DFT results

r2SCAN+rVV10 run on CaBi3 (P-1) finished: ⟨q_Bader⟩(Ca) = 1.39 e, ⟨q_Bader⟩(Bi) = -0.46 e
DFT-r2SCAN run on Ag3BiO3 (I41) finished: ⟨q_Bader⟩(Ag) = 0.51 e, ⟨q_Bader⟩(Bi) = 1.83 e, ⟨q_Bader⟩(O) = -1.12 e
DFT-r2SCAN run on cubic ScNiPtIn intermetallic (F-43m) finished: average atomic basin volume of scandium from Bader analysis = 10.1 Å^3, average atomic basin volume of nickel from Bader analysis = 15.4 Å^3, average atomic basin volume of platinum from Bader analysis = 23.5 Å^3, average atomic basin volume of indium from Bader analysis = 16.6 Å^3
r2SCAN+U run on orthorhombic barium manganese oxide Ba4Mn2O7 (Cmce) finished: bandgap pressure coefficient αP = 3.2 meV/GPa, calculated V(dE_g/dV) = -0.31 eV, calculated logarithmic volume derivative of the minimum direct bandgap = -0.28 eV, d ln M/d ln V = 0.20, bulk modulus B = 94.5 GPa